Simulation summary

MoSi$_2$ (No. 139), interstitial Pd (Pd$_\text{i}$) | optB86b-vdW on r²SCAN geometries (remark: not checked against measurements; may not be converged with the cell's size) | solution energy of Pd relative to bulk Pd: 3.79 eV
slab model of the orthorhombic Pca21 HfO$_2$ (011) surface (free-standing, 8 cation layers), polar axis ∥ c, 1×2 cell (74 Å²), OH⁻ adsorption on the (+) face and H⁺ adsorption on the (−) face, 1 each per cell | r²SCAN on r²SCAN+rVV10 geometries (remark: not checked against measurements; includes the effect of the field from its faces' net charge; the bare film is only metastable) | adsorption energy ΔE$_{ads}$ of H$_2$O on the bare slab, normalized per pair of surface charges added (negative if stabilizing): -3.462 eV
fluorinated (-111)-oriented slab of monoclinic ZrO$_2$ with 18.0 × 10¹⁴ fluorine atoms per cm², reaction Zr(SCH3)4* → Zr vacancy + Zr(SCH3)4(g) at a top Zr atom (originally bonded to 6 F; already out on the surface, 6.4 Å from its lattice site), reconstructed surface, 1.33 nm² cell | rev-vdW-DF2//r²SCAN+rVV10 (remark: not checked against measurements; a state may be metastable; includes a rearrangement of the surface; the surface has many rebuilt forms, and lower ones may exist; the surface is metastable, as it has a lower form) | energy change on desorption of the etch product: 3.15 eV
missing O atom with added F near the Al$_2$O$_3$-on-As-terminated-In$_{0.5}$Ga$_{0.5}$As(001) interface, 5.2 Å from the upper As-terminated (001) face of In$_{0.5}$Ga$_{0.5}$As, interface 1, into amorphous Al$_2$O$_3$ | HISS (remark: one site in one model; shallow levels aren't counted) | stable charge state across the In$_{0.5}$Ga$_{0.5}$As band gap: 1 e
fully strained Si$_{0.5}$Ge$_{0.5}$ on Si(001), Ge atom (bonded to 3 Si at 2.41 to 2.65 Å and 1 Ge at 2.45 Å; 2.1 Å from the defect's centre; 0.9 Å into the Si0.5Ge0.5 from the interface) at a Ge vacancy (charge -2; 2.1 Å into the Si0.5Ge0.5 from the interface) in a stack | r²SCAN ΔSCF on HSE06 geometries (remark: atoms' shifts narrowly missed their lab check; one small model of the interface) | Ge 2p CLS vs. the same atom with the defect absent: -0.86 eV
HNMe2 adsorbed on hydroxylated monoclinic ZrO2(001), with 7.5 bridging OH per nm², coverage 0.93 per nm², intact | RPBE-D3//r²SCAN+rVV10 (remark: not checked against measurements) | binding energy to the surface (negative if bound): -0.90 eV
perovskite BaTiO3 with 2 In for Ti and 1 O vacancy in 8 formula units, lowest arrangement found, stress-free, space group P1, pseudocubic axes a ≤ b ≤ c, single domain at 0 K and fixed strain | r²SCAN+rVV10 with PBEsol's Born charges and ε∞ (remark: this method missed its lab check) | average static dielectric constant: 28.5 | static dielectric constant ε$_0$ in the a direction: 28.1 | b-axis static dielectric constant: 28.1 | static relative permittivity along the c axis: 29.2
surface reaction AlH$_2$Cl* → AlHCl* + H* over θ-CuAl$_2$(101) (Al/Cu termination) | optB88-vdW//rev-vdW-DF2 (remark: this method puts whole depositions too far uphill) | ΔE$_{rxn}$ (species adsorbed separately): -0.10 eV
the gas-phase protolysis Mo((CH3)3CN)2Cl2 + N2H4 → Mo((CH3)3CN)2(NH2NH)Cl + HCl | PBE0-D3(BJ)//ωB97X-D3(BJ) (remark: the same calculation in ωB97M-V missed its lab check on activation energies) | enthalpy of the singlet transition state for step 1 of 2 relative to the separated reactants at 298 K: -6.2 kJ mol⁻¹
amorphous mixed oxide of indium, gallium and zinc in the atomic proportions 5:1:6, O atom (of those within 4 Å) whose 1s level changes most at an O vacancy holding one H (charge -1; with two electrons trapped on metals) | HSE06 on r²SCAN geometries (remark: such values missed their lab check; a learned potential made the glass; most sites may ionize in a larger cell; some sites aren't minima in HSE06; some sites include a lasting rearrangement of the glass; most sites are probably less stable than at charge +1) | average absolute ¹⁷O quadrupole coupling constant C_Q for 28 sites: 3.30 MHz | lower end of the range of ¹⁷O C_Q magnitudes across 28 sites: 1.63 MHz | largest absolute ¹⁷O NQCC (C_Q) of 28 oxygen sites: 5.69 MHz | standard deviation (1σ) of the magnitude of the ¹⁷O quadrupolar coupling constant C_Q over 28 sites: 1.32 MHz
all-amorphous HfO$_2$-on-InGaZn$_4$O$_7$ stack, O atom (bonded to 1 Ga at 1.96 Å and 3 Zn at 1.98 to 2.15 Å; 2.4 Å from the defect's centre; 4.3 Å into the amorphous InGaZn4O7 from the interface) at an O vacancy (charge 0; 2.0 Å into the amorphous InGaZn4O7 from the interface) in a stack | HSE06 (remark: one small model of the interface; includes a wider rearrangement of the stack; atoms move off their sites) | ground-state intrinsic atomic orbital (IAO) charge on the oxygen atom: -1.17 e
gas-phase reaction Rh(C$_2$H$_4$)(acac) + CH$_3$OH → RhH(C$_2$H$_4$)(CH$_3$O)(acac), acac: acetylacetonate | transition-state theory with Eckart tunneling on PW6B95-D3(BJ)//ωB97X-D3(BJ) (remark: the same calculation in ωB97M-V missed its lab check on rates; may be far slower at low pressure) | common logarithm of the high-pressure limiting rate coefficient in cm³ molecule⁻¹ s⁻¹ at 100 °C: -16.9 | common logarithm of the high-pressure limiting rate coefficient in cm³ molecule⁻¹ s⁻¹ at 200 °C: -16.5 | common logarithm of the high-pressure limiting rate coefficient in cm³ molecule⁻¹ s⁻¹ at 300 °C: -16.1 | common logarithm of the high-pressure limiting rate coefficient in cm³ molecule⁻¹ s⁻¹ at 400 °C: -15.9
gaseous VCpF⁺, triplet, cation of: (cyclopentadienyl)fluorovanadium | ωB97M-V//ωB97X-D3(BJ) (remark: the singlet is spin-contaminated, so the true gap is probably about twice this) | ΔE$_{elec}$(singlet − triplet): 0.41 eV
Si$_3$N$_4$/GaN (polar faces), N atom (bonded to 2 Si at 1.63 to 1.65 Å with an angle of 118°; 2.8 Å from the defect's centre; 3.5 Å into the amorphous Si3N4 from the interface at the Ga face (0001) of GaN) at an N vacancy (charge 0; spin moment 1 μB; 5.1 Å into the amorphous Si3N4 from the interface at the Ga face (0001) of GaN) in a stack | HSE06 (remark: one small model of the interface; includes a wider rearrangement of the stack; atoms move off their sites; a lower structure may be missing) | ground-state intrinsic atomic orbital (IAO) charge on the nitrogen atom: -1.17 e
amorphous In-Ga mixed oxide with a molar In-to-Ga ratio of 2:1, O atom (neighbours Ga at 1.90 Å (which has 5 O), Ga at 1.91 Å (4 O), In at 2.25 Å (6 O), In at 2.43 Å (6 O); 3.97 Å from the defect) at an O vacancy (charge +2; the missing O was bonded to 1 In and 2 Ga; nearest metals Ga at 2.1 Å, In at 2.4 Å, Ga at 2.6 Å, In at 3.3 Å and In at 3.3 Å), broadened by 1 eV, energy scale aligned to the experimental peak of ZnO | LAK with a full core hole on r²SCAN geometries (remark: such values missed their lab check; a learned potential made the glass) | photon energy at which the O K-edge absorption cross section first reaches 0.25 Mb: 532.23 eV | E$_{centroid}$ (O K-edge XAS, 528–548 eV): 538.78 eV | photon energy of the 1st of 3 absorption maxima at the oxygen K edge: 533.9 eV | O K-edge photoabsorption peak location (no. 2 of 3): 537.8 eV | O K-edge photoabsorption peak location (no. 3 of 3): 543.7 eV
Ru$_2$Al$_3$ (No. 139), Na incorporated on the Ru sublattice (Na$_\text{Ru}$) | optB86b-vdW on r²SCAN geometries (remark: not checked against measurements) | dissolution energy of Na with elemental bulk Na and Ru as reference states: 3.31 eV
Mo deposition on a Mo(111) substrate by thermal ALD with sequential exposures to (η5-C5H5)2MoH2 and CH$_3$OH, doses: 10 Pa for 2 s then 100 Pa for 10 s, with 5 s purges | a mean-field microkinetic model on r²SCAN+rVV10//rev-vdW-DF2 (worse than guessing on published processes) (remark: this model missed its lab check; the precursor already loosens a ligand as it lands; the model has no sink for the precursor's carbon, so any that stays limits growth; no growth of Mo, with solid C favoured; that may be false, as this functional puts deposition too far uphill) | net Mo GPC at 100 °C: 0.00 atoms/nm² | net Mo GPC at 200 °C: 0.00 atoms/nm² | net Mo GPC at 300 °C: 0.00 atoms/nm² | net Mo GPC at 400 °C: 0.00 atoms/nm²
MgO, Ti incorporated on the Mg sublattice complexed with Ga incorporated on the Mg sublattice (Ti$_\text{Mg}$–Ga$_\text{Mg}$), charge -1, spin 1, about C2v symmetry, nucleus: O with 4 Mg at 1.90 to 2.11 Å and 1 Ti at 2.16 Å, 2.16 Å from the atom with the most spin, mean of 2 alike | r²SCAN on HSE06 geometries (remark: in a test radical the isotropic part was over 25% off the all-electron value) | a$_{iso}$(¹⁷O): -0.45 MHz | electron–nuclear dipolar coupling constant T for ¹⁷O (A∥ = A$_{iso}$ + 2T): -2.44 MHz
amorphous Si$_2$N$_2$O whose surface holds 1.7 NH$_2$, 3.4 OH and 3.4 NH per square nanometre, recoil ejection of NH from the surface, COM kick to NH along the outward normal, E$_{recoil}$ = 10.66 eV, 2 N-Si bonds to slab, group's N at depth 1.94 Å from topmost atom, A$_{cell}$ = 1.18 nm², T = 0 K, one run | r²SCAN molecular dynamics (remark: a learned potential made the glass) | atomic-sphere magnetic moment of the NH group at t = 73.3 fs: 1.27 μB | atomic-sphere magnetic moment of the NH group at t = 87.17 fs: 1.26 μB
rutile TiO$_2$, Mn incorporated on the Ti sublattice (Mn$_\text{Ti}$), charge -2, spin 5/2, about D2h symmetry, nucleus: Mn with 6 O at 2.07 to 2.11 Å, part of the defect and with the most spin | DD-PBE0 on HSE06 geometries (remark: transition-metal guests' couplings missed their lab check; the orbital term is left out, and may be large) | A$_{iso}$(⁵⁵Mn): -143 MHz | ⁵⁵Mn dipolar HFC constant (A∥ − A$_{iso}$)/2: 0.92 MHz
β-Ga2O3 (C2/m), Ca on Ga's site next to Ti on Ga's site, charge +1, spin 1/2, on the Ga site with 6 O at a mean 2.00 Å and the Ga site with 6 O at a mean 2.00 Å, about C1 symmetry, nucleus: Ga with 6 O at 1.94 to 2.08 Å, 4.39 Å from the atom with the most spin | PBEsol on HSE06 geometries | ⁶⁹Ga quadrupole coupling constant: 11.9 MHz | local spin population from Voronoi analysis: 0.000 electrons
hydrogen-terminated germanium (111) with one Ge-H bond per top-layer atom, etch step (*Ge)GeF3 + HF(g) + HF(g) → *GeH + GeF4(g) + HF(g) (HF breaking the last Ge-Ge back bond, with a second HF as the proton's relay; once the site has reacted with 2 HF), 1.25 nm² supercell | r²SCAN+rVV10 (remark: may include the relief of strain in an etched pit; other bonds change too; the product probably lies well above its usual form) | Δμ per cell along the outward normal (final minus initial surface, any gaseous product removed): 0.56 e Å
Si DB (3 C back-bonds) with N on the Si site, SiO$_2$/4H-SiC(11-20) near-interface, 4H-SiC side, 0.8 Å from interface no. 2 | TASK (remark: one site in one model; one charge is only metastable; the same calculation in HSE06 missed its lab check) | +2/+1 CTL referenced to the 4H-SiC VBM: -0.13 eV
reaction of Ru(CH$_3$CH(CH$_2$)CH$_3$)Cl(CO)$_3$* with H* to form RuCl(CO)$_3$* and CH$_3$CH(CH$_3$)CH$_3$* on Al/Ru-terminated RuAl(110) | r²SCAN+rVV10//rev-vdW-DF2 (remark: the same calculation in rev-vdW-DF2 missed its lab check; a ligand is bound by another atom than usual; a much lower path may exist; the slab's lower magnetic state isn't used) | E$_a$ relative to separately adsorbed reactants: 1.91 eV
InGaZnO$_4$ in the amorphous state, reaction Zn-O + NH3 → Zn-NH2 + H-O of one molecule with one Zn-O bond, one 1.97 Å bond taken as typical, Zn (attacked, 5 O neighbours) and O (leaving, 1 Ga, 1 Zn and 1 In neighbours at 99° and 126° to the bond) | r²SCAN+rVV10 (remark: this method missed its lab check on reaction energies; a learned potential made the glass; other bonds change too; the search is unsure in glasses with a metal; the attacked bond doesn't fully break) | ΔG of reaction at 25 °C, 1 bar per gas: 1.97 eV | ΔG of reaction at 400 °C, 1 bar per gas: 2.63 eV | ΔG of reaction at 900 °C, 1 bar per gas: 3.47 eV
amorphous Ga-Zn oxide (Ga:Zn = 1:5), O atom (bonded to 1 Ga and 3 Zn; 3.74 Å from the defect) at an O vacancy holding two H (charge 0; as two H on metals; the missing O was bonded to 1 Ga and 3 Zn; nearest metals Ga at 1.8 Å, Zn at 2.0 Å, Zn at 2.7 Å, Zn at 2.8 Å and Zn at 3.1 Å) | r²SCAN (remark: such values missed their lab check; a learned potential made the glass) | ¹⁷O quadrupole coupling C_Q (eQV_zz/h): 2.40 MHz | EFG asymmetry parameter η: 0.83
H$_2$O$_2$-mediated scission of Ge-O in Ge(OH)$_3$-OH, in water, with H$_2$O$_2$ keeping its O-O bond, 3 extra explicit H2O, [etchant] = 1 M, associative pathway | LC-ωPBE-D3(BJ)/SMD//B3LYP-D4 (remark: this method missed its lab check; in ωB97M-V/SMD it lies below a neighboring minimum, so is no barrier from that side) | Gibbs energy of activation for TS1 measured from the separated reactants (Ge-O formation and H transfer, 25 °C): 53.7 kJ mol⁻¹
amorphous In-Ga mixed oxide with a molar In-to-Ga ratio of 1:2, Ga atom (bonded to 5 O; 3.69 Å from the defect) at an O vacancy (charge 0; the missing O was bonded to 2 In and 1 Ga; nearest metals Ga at 1.6 Å, In at 1.7 Å, In at 2.7 Å, In at 2.9 Å and Ga at 3.4 Å) | r²SCAN (remark: not checked against measurements; a learned potential made the glass; with the core hole its sign may differ) | initial-state contribution to the Ga 1s binding energy shift from the average over Ga atoms in the defect-free film: 0.34 eV | Ga 1s binding energy shift in the initial-state approximation, relative to the same atom without the defect: 0.23 eV
β-Si$_3$N$_4$ (0001) surface without adsorbates, Pt atom (bonded to 5 C, and to N of the surface) of intact adsorbed Pt(MeCp)Me3, adsorbed at an areal density of 0.67/nm² | r²SCAN ΔSCF on r²SCAN+rVV10 geometries (remark: not checked against measurements; the surface is metastable, as it has a lower form; partly dissociated, with a bond stretched by over 18%; at best metastable, as a reacted form is lower; less sure for a transition metal in a compound) | core-level Pt 4f7/2 binding-energy shift (relative to Pt bonded to 8 C in gaseous Pt(MeCp)Me3): 0.63 eV | initial-state part of the Pt 4f7/2 shift (relative to Pt bonded to 8 C in gaseous Pt(MeCp)Me3): 1.85 eV | final-state (screening) part of the Pt 4f7/2 shift (relative to Pt bonded to 8 C in gaseous Pt(MeCp)Me3): -1.22 eV
Si$_4$O$_5$N$_2$ on (001)-oriented Si, O atom (bonded to 2 Si at 1.63 to 1.64 Å with an angle of 130°; 0.2 Å from the defect's centre; 3.2 Å into the amorphous Si4O5N2 from the interface) at an N vacancy (charge 0; spin moment 1 μB; 3.0 Å into the amorphous Si4O5N2 from the interface) in a stack | PBEsol ΔSCF on HSE06 geometries (remark: atoms' shifts narrowly missed their lab check; one small model of the interface; the mean of any spin-split line; atoms move off their sites) | oxygen 1s binding energy minus its average over the interior of the amorphous Si$_4$O$_5$N$_2$ lacking the defect: -0.61 eV
HfO$_2$ on (001)-oriented Si, O atom (bonded to 1 Si at 1.64 Å and 1 Sb at 2.02 Å with an angle of 144°; bonded to the added Sb; 0.3 Å into the amorphous HfO2 from the interface) at a Si dangling bond (backed by two Si and one O) with Sb in place of the Si (charge 0; 0.1 Å into the Si from the interface) in a stack | PBEsol ΔSCF on HSE06 geometries (remark: atoms' shifts narrowly missed their lab check; one small model of the interface) | oxygen 1s binding energy minus its average over the interior of the amorphous HfO$_2$ lacking the defect: 0.14 eV | initial-state component of the O 1s binding-energy shift, referenced to the average peak position inside the pristine a-HfO$_2$: 0.49 eV | total minus initial-state O 1s BE shift, both measured from the mean line inside the amorphous HfO$_2$ with the defect absent: -0.35 eV
Mg replacing Si at the (112)[1-10] STGB in C11b WSi$_2$, Γ = 1/0.82 atoms/nm² | r²SCAN (remark: not checked against measurements; the solute relaxes over 1 Å off that site) | segregation energy at the most stable site, relative to a substitutional site in bulk WSi$_2$ (negative = favorable segregation): -0.54 eV